{"compound": "β-lithium gallate", "measured": "band gap 5.6 eV (orthorhombic)", "method": "HSEsol", "computed E_gap [eV]": 5.11}
{"compound": "Mg₂Pb (magnesium plumbide)", "space_group": "#225", "method": "r²SCANh", "computed smallest direct gap [eV]": 1.03}